When an In atom (neighbours O at 2.07, 2.07, 2.15, 2.15 and 2.29 Å; nearest metal In at 3.24 Å; 2.43 Å from the defect) at an O vacancy (charge +2; the missing O was bonded to 3 In; nearest metals In at 2.4 Å, In at 2.6 Å, In at 2.8 Å, In at 3.8 Å and In at 3.9 Å) in amorphous In2O3 is calculated with LAK on r2SCAN geometries (remark: such values missed their lab check, which had only other elements; a learned potential made the glass), the ¹¹⁵In quadrupolar coupling constant C_Q is -280 MHz and the EFG asymmetry parameter η is 0.75.
We ran optB88-vdW//r2SCAN+rVV10 on (cyclopentadienyl)indium adsorbed on a full inhibitor layer of (dimethylamino)trimethylsilane (bound by SiMe3(NMe2) + H* → SiC3H9* + C2H7N; 2.8 per nm²), less one molecule per cell, on non-crystalline SiO2 with 4.1 surface OH groups per square nanometer (lateral cell area: 1.45 nm²) (remark: not checked against measurements; one patch of a glass that a learned potential made; the slab has a lower form) and found that its adsorption energy of the intact molecule, negative when bound is -0.76 eV.
We ran rev-vdW-DF2 on the H-elimination step cyclo[C(CF3)CHC(CF3)OSiHO]* → cyclo[C(CF3)CHC(CF3)OSiO]* + H* on an Ir(211) slab (remark: not checked against measurements) and found that its energy of reaction with all species adsorbed separately is -0.71 eV.
We ran transition-state theory on PBE0-D3(BJ) on the gas-phase reaction BiH2Me → BiH + CH4 (remark: not checked against measurements; the products need a change of spin) and found that its log10 of the HPL rate constant k∞ in s⁻¹ at 200 °C is -2.9, its log10 of the HPL rate constant k∞ in s⁻¹ at 300 °C is 0.0 and its log10 of the HPL rate constant k∞ in s⁻¹ at 400 °C is 2.0.
When an O atom (bonded to 3 In; to 3 In and 1 Zn without the defect; 3.12 Å from the defect) at an O vacancy (charge 0; the missing O was bonded to 2 In and 1 Zn; nearest metals In at 1.3 Å, In at 2.2 Å, Zn at 2.8 Å, Ga at 3.2 Å and In at 3.5 Å) in a-InGaZnO (In:Ga:Zn = 3:1:1) is calculated with r2SCAN (remark: not checked against measurements; a learned potential made the glass; includes a lasting rearrangement of the glass; with the core hole its sign may differ), the initial-state O 1s core-level binding energy shift relative to the O average in the defect-free film is -0.31 eV and the O 1s binding energy shift in the initial-state approximation, relative to the same atom without the defect is -0.11 eV.
When a free-standing (111) film of 8 cation layers cut from monoclinic (P21/c) ZrO2 (bare) is calculated with r2SCAN+rVV10 (remark: the same calculation in HSE06 missed its lab check; the k-mesh can miss a band edge), the ionization energy from the bulk VBM averaged over both surfaces is 7.24 eV.
We ran PBE0-D3(BJ) on the gas-phase reaction Hf(CH2tBu)Cl3 → HfCl3 + CH2tBu (remark: not checked against measurements) and found that its bond dissociation energy at 298 K (as an enthalpy) is 301.7 kJ mol⁻¹ and its ΔS of reaction at T = 298 K and p = 1 bar is 187 J/(mol K).
We ran PBEsol on HfO2 (polar orthorhombic Pca2₁) doped with Sc on 6.25% of the cation sublattice and charge-balanced by vacancies on 1.56% of O sites (mechanically free, single Hf30Sc2O63 SQS, monodomain, long axis as 1, polarization as 3, sign of P taken from the fluorite reference) (remark: not checked against measurements) and found that its stiffness matrix element C11 is 378 GPa, its stiffness matrix element C22 is 386 GPa, its stiffness matrix element C33 is 387 GPa, its stiffness matrix element C23 is 130 GPa, its stiffness matrix element C13 is 117 GPa and its stiffness matrix element C12 is 149 GPa.
When the gas-phase reaction Al(N(CH3)2)2Cp → AlH(N(CH3)2)Cp + CH3NCH2 is calculated with CCSD(T)//PBE0-D3(BJ) (remark: the same calculation in ωB97M-V missed its lab check on main-group barriers), the single-step activation enthalpy at 298 K is 178.0 kJ mol⁻¹.
We ran scalar-relativistic r2SCAN on a free pair of neutral manganese and xenon atoms (lowest-energy electronic state found) and found that its E(HOMO) at a distance of 2.2 Å is -3.61 eV, its E(HOMO) at a distance of 2.4 Å is -3.50 eV, its E(HOMO) at a distance of 2.6 Å is -3.57 eV, its E(HOMO) at a distance of 2.8 Å is -3.72 eV, its E(HOMO) at a distance of 3 Å is -3.89 eV and its E(HOMO) at a distance of 3.25 Å is -4.09 eV.
When an O atom (neighbours Zn at 1.98 Å (which has 4 O), Zn at 2.03 Å (4 O), In at 2.18 Å (6 O), In at 2.23 Å (6 O)) in a-InGaZnO (In:Ga:Zn = 2:1:2) (quenched sample no. 2, free of defects) is calculated with r2SCAN ΔSCF (remark: not checked against measurements; a learned potential made the glass), the ΔBE(O 1s) relative to the O mean in the defect-free film is -0.01 eV.
When the reaction Ru(tmm)(CO)3 → Ru(tmm)(CO)2* + CO (Ru(tmm)(CO)3 = tricarbonyl(trimethylenemethane)ruthenium) at a full inhibitor layer of acetylacetone (enol) (bound by Hacac + OH* → C5H7O2* + H2O; 2.8 per nm²), less one molecule per cell, on OH-terminated wz-CoO(0001), 5.7 bridge-bonded OH per nm², a model for cobalt's native oxide (lateral cell area: 1.40 nm²) is calculated with r2SCAN+rVV10 (remark: not checked against measurements), the ΔE_rxn (separated reactants → adsorbed products) is 0.57 eV and the reaction energy from the separated reactants to the separated products is 0.79 eV.